Simulation summary

At the r2SCAN+rVV10 level, NaCl-type ZnO with Mn substituting 33.3% of the cations (stress-free, one quasi-random Zn32Mn16O48 cell) shows a cell volume per cation of 20.05 Å³ and a N↑ − N↓ spin moment per cell, starting from parallel spins of 80 μ_B.
According to HSE06 (relaxed in HSE06) + transition-state theory with r2SCAN prefactors, oxygen vacancy, low-density amorphous InGaZnO4, 5.53 g/cc (168-atom sample no. 3) (remark: a learned potential made the glass; not checked against measurements; corrected for the glass's own relaxation) has a log D (base 10, D in cm²/s) at 100 °C with E_F pinned at the CBM and trapping in the 0 charge state of -17.9, a log D (base 10, D in cm²/s) at 200 °C with E_F pinned at the CBM and trapping in the 0 charge state of -14.4, a log D (base 10, D in cm²/s) at 300 °C with E_F pinned at the CBM and trapping in the 0 charge state of -12.2 and a log D (base 10, D in cm²/s) at 400 °C with E_F pinned at the CBM and trapping in the 0 charge state of -10.6.